orthorhombic TiSi (titanium silicide) (space group Cmmm, No. 65), (100) facet, 9.0 Å slab by HSEsol (remark: doubtful: it includes the strain energy of another functional's geometry) => surface formation energy 1.94 J m⁻²
rhombohedral KNbO₃ (potassium niobium oxide) (space group R3̄, No. 148), (112̄0) facet, 10.9 Å slab by AM05 (remark: doubtful: it includes the strain energy of another functional's geometry) => surface formation energy 0.40 J m⁻²
Ta5W4Ru (space group P4/mmm), (110) surface, 4.5 Å film by SevenNet-0 (machine-learned potential) => surface formation energy 2.48 J m⁻²
(100)-oriented orthorhombic intermetallic Sc₂NiIn₂Sn₄ surface (space group Cmmm, No. 65), 4.2 Å slab by DFT-LDA (remark: doubtful: it includes the strain energy of another functional's geometry) => surface formation energy 1.12 J m⁻²
(112̄0)-oriented trigonal intermetallic La₂Pt₃NiIn₂ surface (space group P3m1, No. 156), 9.1 Å slab by optB88-vdW (remark: doubtful: it includes the strain energy of another functional's geometry) => surface formation energy 1.20 J m⁻²
(110)-oriented monoclinic Ga₄O₈Si surface (space group C2/m, No. 12), 8.5 Å slab by r²SCAN+D4 => surface formation energy 1.52 J m⁻²
(010)-oriented monoclinic intermetallic La₂Ni₂Ga surface (space group C2/c, No. 15), 11.0 Å slab by PET-OMat-S (machine-learned potential) => surface formation energy 0.95 J m⁻²
hexagonal Co₂Ni₂InSb (cobalt nickel indium antimonide) (space group P6̄m2, No. 187), (112̄0) facet, 8.5 Å slab by DFT (PBEsol) (remark: not the ground state) => surface formation energy 1.33 J m⁻²
hexagonal Mg₂NiSi (magnesium nickel silicide) (space group P6₃/mmc, No. 194), (112̄0) facet, 6.1 Å slab by HSE06 hybrid DFT (remark: doubtful: it includes the strain energy of another functional's geometry) => surface formation energy 1.18 J m⁻²
(001)-oriented monoclinic Ge₂MoO₆ surface (space group C2/c, No. 15), 5.3 Å slab by DFT (PBEsol) => surface formation energy 0.24 J m⁻²
(101̄0)-oriented rhombohedral intermetallic Ti₄Ru surface (space group R3̄m, No. 166), 5.1 Å slab by PET-MAD-S 1.6 (machine-learned potential) => surface formation energy 2.52 J m⁻²
(001)-oriented orthorhombic CaNbO₃ surface, 8.2 Å slab by mBEEF (remark: doubtful: it includes the strain energy of another functional's geometry) => surface formation energy 1.20 J m⁻²
trigonal UBi₂O₆ (uranium bismuth oxide) (space group P3̄m1, No. 164), (101̄1) facet, 9.5 Å slab by r2SCAN meta-GGA => surface formation energy 0.36 J m⁻²
(100)-oriented tetragonal intermetallic LaIr₂In₂ surface (space group I4/mmm, No. 139), 4.3 Å slab by HSE06 hybrid DFT (remark: doubtful: it includes the strain energy of another functional's geometry) => surface formation energy 1.05 J m⁻²
CrPd2Au6 (space group C2/m), (001) surface, 18.2 Å film by DFT (PBEsol) (remark: not the ground state) => surface formation energy 1.40 J m⁻²
(112̄0)-oriented trigonal intermetallic Rh₂CoAl surface (space group P3m1, No. 156), 6.7 Å slab by DFT (PBEsol) => surface formation energy 2.43 J m⁻²
RbAlO2 (space group I-42d), (110) surface, 15.8 Å film by r2SCAN meta-GGA => surface formation energy 1.28 J m⁻²
(110)-oriented tetragonal intermetallic NiAl₅ surface (space group P4/mmm, No. 123), 5.9 Å slab by HISS (remark: doubtful: it includes the strain energy of another functional's geometry) => surface formation energy 1.33 J m⁻²
YFe2GeP (space group I4mm), (100) surface, 3.9 Å film by SOGGA (remark: doubtful: it includes the strain energy of another functional's geometry) => surface formation energy 2.18 J m⁻²
tetragonal Pt₇ZnSi₂ (platinum zinc silicide) (space group I4/mmm, No. 139), (100) facet, 5.9 Å slab by HSE06 hybrid DFT (remark: doubtful: it includes the strain energy of another functional's geometry) => surface formation energy 1.82 J m⁻²
(110)-oriented tetragonal ordered PbS₀.₆Se₀.₄ surface (space group I4/mmm, No. 139), 12.0 Å slab by HSE06 hybrid DFT => surface formation energy 0.12 J m⁻²
hexagonal NaO (sodium oxide) (space group P6₃/mmc, No. 194), (112̄0) facet, 7.4 Å slab by DFT (PBEsol) => surface formation energy 0.69 J m⁻²
(101̄0)-oriented NiAs-type CoS surface, 11.4 Å slab by DFT-LDA (remark: doubtful: it includes the strain energy of another functional's geometry) => surface formation energy 0.81 J m⁻²
RhPtPd4 (space group C2/m), (001) surface, 12.6 Å film by PET-MAD-S 1.6 (machine-learned potential) => surface formation energy 2.24 J m⁻²
Cs3Te2Se2 (space group P-1), (110) surface, 13.1 Å film by r2SCAN meta-GGA (remark: doubtful: it includes the strain energy of another functional's geometry) => surface formation energy 0.09 J m⁻²
(001)-oriented tetragonal ordered SnAs₀.₈P₀.₂ surface (space group I4/mmm, No. 139), 14.2 Å slab by r²SCAN+SOC (remark: doubtful: it includes the strain energy of another functional's geometry) => surface formation energy 0.38 J m⁻²
hexagonal BaMo₃Se₃ (barium molybdenum selenide) (space group P6₃/m, No. 176), (0001) facet, 11.2 Å slab by r2SCAN meta-GGA => surface formation energy 0.91 J m⁻²
(110)-oriented cubic intermetallic MgTiIrAl surface (space group F4̄3m, No. 216), 4.4 Å slab by HSE12 (remark: doubtful: it includes the strain energy of another functional's geometry) => surface formation energy 1.75 J m⁻²
tetragonal Ti₂IrSi₂ (titanium iridium silicide) (space group P4/mbm, No. 127), (100) facet, 9.1 Å slab by r2SCAN meta-GGA => surface formation energy 2.30 J m⁻²
tetragonal SrPdTe (strontium palladium telluride) (space group I4₁md, No. 109), (110) facet, 18.8 Å slab by optB88-vdW (remark: doubtful: it includes the strain energy of another functional's geometry) => surface formation energy 0.63 J m⁻²
orthorhombic TiRu₃P₂ (titanium ruthenium phosphide) (space group Pmc2₁, No. 26), (010) facet, 20.4 Å slab by PET-MAD-S 1.6 (machine-learned potential) => surface formation energy 2.42 J m⁻²
monoclinic Nb₂V₂C₃ (niobium vanadium carbide) (space group C2/m, No. 12), (001) facet, 10.0 Å slab by DFT (PBEsol) => surface formation energy 2.53 J m⁻²